Q: What does DD-PBE0 on HSE06 geometries give for the Mg_Si–C_Si complex in beta-N4Si3 (charge -1, spin 1/2, about C1 symmetry, nucleus: N with 2 Si at 1.68 Å and 1 Mg at 1.97 Å, 2.59 Å from the atom with the most spin)?
A: The isotropic part of the nitrogen-14 hyperfine tensor is 23.4 MHz, the ¹⁴N anisotropic hyperfine constant b (A∥ = a + 2b) is 12.9 MHz, the ¹⁴N nuclear quadrupole coupling constant is -1.94 MHz and the net spin within the atom's Voronoi cell is 0.244 electrons.

Q: What does DD-PBE0 on HSE06 geometries give for the H_i–C_N complex in c-BN (charge -1, spin 1/2, about Cs symmetry, nucleus: N with 4 B at 1.54 to 1.58 Å, 3.65 Å from the atom with the most spin) (remark: this charge is never the stable one)?
A: The isotropic part of the nitrogen-14 hyperfine tensor is 18.1 MHz, the ¹⁴N anisotropic hyperfine constant b (A∥ = a + 2b) is 0.63 MHz, the ¹⁴N nuclear quadrupole coupling constant is -0.44 MHz and the net spin within the atom's Voronoi cell is 0.016 electrons.

Q: What does PBEsol on HSE06 geometries give for the H_i–Hf_Al complex in 2H-AlN (charge +1, spin 1/2, about Cs symmetry, nucleus: N with 4 Al at 1.89 to 1.90 Å, 2.29 Å from the atom with the most spin) (remark: this charge is never the stable one)?
A: The isotropic part of the nitrogen-14 hyperfine tensor is 6.93 MHz, the ¹⁴N anisotropic hyperfine constant b (A∥ = a + 2b) is 3.46 MHz, the ¹⁴N nuclear quadrupole coupling constant is -0.08 MHz and the net spin within the atom's Voronoi cell is 0.066 electrons.

Q: What does PBEsol on HSE06 geometries give for interstitial Pt in wurtzite GaN [P63mc] (charge +3, spin 1/2, about C1 symmetry, nucleus: N with 4 Ga at 1.96 to 2.03 Å and 1 Pt at 2.39 Å, 2.39 Å from the atom with the most spin) (remark: this charge is never the stable one)?
A: The isotropic part of the nitrogen-14 hyperfine tensor is 34.7 MHz, the ¹⁴N anisotropic hyperfine constant b (A∥ = a + 2b) is 10.3 MHz and the net spin within the atom's Voronoi cell is 0.205 electrons.

Task: estimate the DD-PBE0 on HSE06 geometries result for the Bi_Si defect in sinoite (N2OSi2) (charge 0, spin 1/2, about C1 symmetry, nucleus: N with 2 Si at 1.70 to 1.71 Å and 1 Bi at 2.10 Å, 3.35 Å from the atom with the most spin).
Answer: isotropic part of the nitrogen-14 hyperfine tensor 20.3 MHz, ¹⁴N anisotropic hyperfine constant b (A∥ = a + 2b) 4.93 MHz, ¹⁴N nuclear quadrupole coupling constant -2.56 MHz and net spin within the atom's Voronoi cell 0.086 electrons

Q: What does DFT-HSE06 give for N on O's site next to Sc on Zr's site in monoclinic ZrO2 [P21/c] (charge +1, spin 1/2, on the O site with 3 Zr at a mean 2.09 Å, about C1 symmetry, nucleus: N with 1 O at 1.38 Å, 1 Sc at 2.13 Å and 1 Zr at 2.25 Å, part of the defect and with the most spin)?
A: The isotropic part of the nitrogen-14 hyperfine tensor is 31.8 MHz, the ¹⁴N anisotropic hyperfine constant b (A∥ = a + 2b) is 40.0 MHz, the ¹⁴N nuclear quadrupole coupling constant is -7.22 MHz, the η_EFG is 0.48, the net spin within the atom's Voronoi cell is 0.787 electrons and the atomic s spin population ρs (PAW sphere) is 0.021 electrons.